When a free-standing 2D crystal of S4 Sn1 Zr1 is calculated with r2SCAN meta-GGA, the conduction band minimum below the vacuum level is 5.30 eV.
We ran rMGGAC on a free-standing 2D crystal of ordered PtS₀.₇₅Se₀.₇₅Te₀.₅ [Cm] (2L) (remark: doubtful) and found that its conduction band minimum below the vacuum level is 5.32 eV.
We ran HSE06 hybrid DFT on the (11-20) face of CsBrF₆ (cesium hexafluorobromate) [R-3m] (8.6 Å thick film) and found that its conduction band minimum below the vacuum level is 4.09 eV.
We ran DFT-LDA on the (100) face of Na2 Rb1 Se4 Ta1 [I-42m] (15.1 Å thick film) and found that its conduction band minimum below the vacuum level is 4.07 eV.
We ran HISS on the (100) surface of Ba2HfSe4 [I4/mmm] (10.2 Å film) and found that its conduction band minimum below the vacuum level is 2.96 eV.
We ran r2SCAN+D4 on the (11-20) face of Br1 Cs1 O3 [R3m] (12.9 Å thick film) and found that its conduction band minimum below the vacuum level is 2.18 eV.
We ran HSE06 hybrid DFT on the (100) face of AgCl (silver chloride) [P4₂/mnm] (10.6 Å thick film) and found that its conduction band minimum below the vacuum level is 4.28 eV. In the lab, AgCl (Fm-3m) shows an electron affinity of 3 eV.
We ran HSE06 hybrid DFT on the (11-20) face of LiO (lithium peroxide) [P-6m2] (7.8 Å thick film) and found that its conduction band minimum below the vacuum level is 1.23 eV.
When the (010) face of ordered In₀.₅Al₀.₅S [Ima2] (9.0 Å thick film) is calculated with HISS, the conduction band minimum below the vacuum level is 2.90 eV.
We ran HSE06 hybrid DFT on the (11-20) face of C1 Sc1 Te1 Y1 [P6₃mc] (7.3 Å thick film) (remark: doubtful: this k-mesh is coarse for a metal) and found that its conduction band minimum below the vacuum level is 2.96 eV.
When the (10-10) face of Cl6 Li1 Ti1 Tl2 [P-3m1] (11.9 Å thick film) is calculated with r2SCAN meta-GGA, the conduction band minimum below the vacuum level is 3.98 eV.
We ran BEEF-vdW on the (010) face of As2 In5 N1 P2 [Cm] (8.2 Å thick film) and found that its conduction band minimum below the vacuum level is 4.47 eV.
We ran MS0 on the (100) face of Be1 Te3 Zn2 [Imm2] (8.4 Å thick film) and found that its conduction band minimum below the vacuum level is 3.03 eV.
When the (11-20) face of ordered Mg₀.₄Zn₀.₆S₀.₆Te₀.₄ [R3m] (4.1 Å thick film) is calculated with HSE06 hybrid DFT, the conduction band minimum below the vacuum level is 2.68 eV.
We ran PBEsol+D3 on the (001) surface of K2SCl6 [C2/m] (11.1 Å film) and found that its conduction band minimum below the vacuum level is 4.25 eV.
We ran r2SCAN meta-GGA on a free-standing 2D crystal of ordered ZrSe₀.₅Te₁.₅ and found that its conduction band minimum below the vacuum level is 5.00 eV.
When a (11-20) film of ScCuO2 (about 10 Å thick, with In for the outermost Sc) is calculated with r2SCAN meta-GGA, the conduction band minimum below the vacuum level is 3.31 eV.
We ran HISS on a free-standing 2D crystal of ordered SnS₁.₂Se₀.₈ [C2/m] (1L) and found that its conduction band minimum below the vacuum level is 4.99 eV.
We ran optB86b-vdW on a free-standing 2D crystal of ordered W₀.₅Mo₀.₅S₀.₅Se₁.₅ [P2₁/m] (4L) and found that its conduction band minimum below the vacuum level is 3.97 eV.
When the (010) face of Ag2 Hg1 Se3 Si1 Te1 [Cm] (16.7 Å thick film) is calculated with vdW-DF2, the conduction band minimum below the vacuum level is 5.04 eV.
When the (110) face of Cu2 Hf1 Se3 [C2/m] (7.5 Å thick film) is calculated with HSE06 hybrid DFT, the conduction band minimum below the vacuum level is 3.80 eV.
When the (010) face of ordered Mg₀.₅Zn₀.₅Te [Pna2₁] (8.9 Å thick film) is calculated with HSE06 hybrid DFT, the conduction band minimum below the vacuum level is 2.93 eV.
We ran r2SCAN meta-GGA on the (100) face of Ca1 Mg1 Sb1 [I4/mmm] (4.4 Å thick film) and found that its conduction band minimum below the vacuum level is 3.15 eV.
When the (110) face of H1 Hf1 N1 [F-43m] (10.4 Å thick film) is calculated with DFT-LDA, the conduction band minimum below the vacuum level is 3.03 eV.